Simulation summary

* Si(SMe)4, 250 °C: PySCF (B3LYP, small basis) transition state energy ETS on the oxide surface 1.11 eV, reaction energy E_rxn on the oxide substrate -0.38 eV, common logarithm of the selectivity for the oxide surface -1.42
* trimethylsilyl compound Me3Si–N(CC(F)(F)F)CC(F)(F)F at 100 °C: our DFT code (PBE-D3) transition state energy ETS on the oxide surface 0.75 eV, reaction energy E_rxn on the oxide substrate -0.67 eV, common logarithm of the selectivity for the oxide surface 4.05